Simulation summary

| crystal | space group | case | theory | remark | result |
|---|---|---|---|---|---|
| rhombohedral Cs4BeAsP | R3m | - | DFT (PBEsol) | - | electron band mass 0.30 m0 |
| tetragonal BaPb3S4 | P4/mmm | - | DFT (PBEsol) | - | D_calc 6.741 g cm⁻³; mean NN distance 2.951 Å; cell length a 4.259 Å; unit-cell parameter c 12.05 Å; mean Pb-site bond distance (CN = 6) 3.001 Å |
| cubic TlHgF3 | Pm-3m | - | DFT (PBEsol) | - | median optical transition energy 6.739 eV; Poisson's ratio (Hill) 0.416; longitudinal acoustic velocity (polycrystalline average) 3.060 km s⁻¹; S-wave velocity of the polycrystalline material 1.160 km s⁻¹; Debye temperature ΘD from the average sound velocity 148.2 K |
| trigonal Ag2CrO2 | P-3m1 | spin-parallel state | TASK | - | N(E) within ~0.4 eV of EF 0.337 states/eV per atom; spin polarization near the Fermi level 86.46 %; maximum site-projected spin moment 2.921 Bohr magnetons |
| Cd5S2SeTe2 | I4mm | - | mTASK | - | N(E) within ~0.2 eV of EF 0.100 states/eV per atom |
| tetragonal Co5CuAl4 | P4/mmm | pressurized to 5 GPa | rVV10 | - | N(E) within ~0.2 eV of EF 0.674 states/eV per atom; spin polarization near the Fermi level -31.92 %; maximum site-projected spin moment 0.358 Bohr magnetons |
| rhombohedral In2Ga2Al3P7 | R3m | - | TASK | - | harmonic mean of the directional hole effective masses 0.372 m0; median optical transition energy 5.700 eV |
| orthorhombic PbNb6S16 | Amm2 | - | SevenNet-l3i5 (machine-learned potential) | - | lowest optical-branch frequency at the BZ center (negative for an imaginary mode) -91.26 cm⁻¹ |
| orthorhombic Ti6Co5Pd | Immm | - | DFT (r2SCAN) | - | volume per atom 13.8 A^3/atom |
| Cs3SO4H | P-43m | - | PET-OMat-S (machine-learned potential) | - | volume per atom 24.7 A^3/atom |
| tetragonal Ag2Cu3 | I4/mmm | - | EAM (force field) | without LO-TO splitting | ω_max(Γ) 214 cm⁻¹ |
| cubic LaGe (lanthanum monogermanide) | F-43m | - | DFT (r2SCAN) | - | N(E) within ~0.2 eV of EF 1.242 states/eV per atom; energy difference ΔE with respect to the Cmcm phase 821.0 meV per atom |